ordered ZnS₀.₂Se₀.₄Te₀.₄ [R3m] | PBE | density: 5.086 g/cm³ | mean distance to the nearest neighbour: 2.487 Å | lattice constant a: 4.148 Å | lattice constant c: 50.76 Å | mean distance from the Zn site to its 4 nearest neighbours: 2.542 Å
cubic PbHfO₃ | PBE (remark: doubtful) | mean distance to the nearest neighbour: 2.248 Å | mean distance from the Hf site to its 6 nearest neighbours: 2.076 Å
Gd₃Cu₄Ga₄ [Cm] | PBE+U | volume: 19.2 Å³ per atom
Pb₂MoO₅ [C2/m], +1% axial strain in the [100] direction | HSE06@PBE | computed smallest direct gap: 4.227 eV
ordered Si₀.₂₅Ge₀.₇₅ [P3m1], (0001)-plane biaxial strain: +1.5%, cell clamped out of plane | Tersoff (force field) | energy relative to the unstrained cell: 6.162 meV/atom | mean in-plane stress, positive in tension: 2.906 GPa
MnHg4O5 [P3m1] | PBE+U | volume: 17.6 Å³ per atom
PbO, 2D form, biaxial strain ε∥ = +1.5% | LDA | computed band gap: 2.65 eV
MgTl₂C₂ [P3̄m1] | PBEsol | density of states within about 0.2 eV of the Fermi level: 0.375 states/eV per atom
PbGa₂H₂ [P3̄m1] | SCAN | density of states within about 0.2 eV of the Fermi level: 0.162 states/eV per atom
Mo2WN3 [P-6m2] | PBEsol | formation energy: -0.46 eV per atom
C₅Ge₂Si₅ [Pmm2] | PBEsol | volume: 12.2 Å³ per atom
PtCoSi [P6₃/mmc] | SevenNet-l3i5 (machine-learned potential) | formation energy: -0.47 eV per atom
In2Te3, sheet, +2% biaxial strain in its plane | PBEsol+D3(BJ) (remark: doubtful) | density of states within about 0.2 eV of the Fermi level: 0.404 states/eV per atom
NaLaTi₂O₆ [Pmm2] | LDA | volume: 11.3 Å³ per atom
rock-salt TaC [Fm3̄m] | LDA | density of states at the Fermi level: 0.324 states/eV per atom | mean Fermi velocity: 9.532 10⁵ m/s
PI₃ [R3̄], -1.5% axial strain in the [11̄00] direction | MACE-MPA-0+D3(BJ) (machine-learned potential) (remark: doubtful: this method may have relaxed the cell to another structure than the given one) | energy relative to the unstrained cell: 0.974 meV/atom | uniaxial stress, positive in tension: -0.643 GPa
ZnSn₃O₄ [P4mm] | PBE+D3(BJ) | density: 5.860 g/cm³ | mean distance to the nearest neighbour: 2.157 Å | lattice constant a: 3.871 Å | lattice constant c: 9.181 Å | mean distance from the Zn site to its 4 nearest neighbours: 2.008 Å
Lu₂Sc₃N₅ [Immm] | PBEsol | density: 7.733 g/cm³ | mean distance to the nearest neighbour: 2.261 Å | lattice constant a: 3.225 Å | lattice constant b: 4.578 Å | lattice constant c: 16.14 Å | mean distance from the Lu site to its 6 nearest neighbours: 2.309 Å
HfSSe [P3m1] | PBE+D3(BJ) (remark: without LO-TO splitting) | highest zone-center phonon frequency: 304 cm⁻¹
GaAl₅P₃As₃ [P3m1] | GFN1-xTB (tight binding) | volume: 21.8 Å³ per atom
Y2Pd2Pb [P4/mbm], -0.5% uniaxial strain along [001] | r²SCAN (remark: doubtful) | density of states within about 0.2 eV of the Fermi level: 0.498 states/eV per atom
ordered W₃Ga₀.₅Al₀.₅ [Pm3̄] | PBEsol | formation energy: -0.02 eV per atom
Mg₁₄InSb [P6̄m2] | MACE-MPA-0 (machine-learned potential) | elastic constant C44: 14.04 GPa | Poisson's ratio (Hill average): 0.328 | longitudinal speed of sound in a polycrystal: 4.792 km/s | transverse speed of sound in a polycrystal: 2.426 km/s | elastic Debye temperature: 285.0 K
Zn₆WO₈ [Fm3̄m] | r²SCAN (remark: without LO-TO splitting) | highest zone-center phonon frequency: 592 cm⁻¹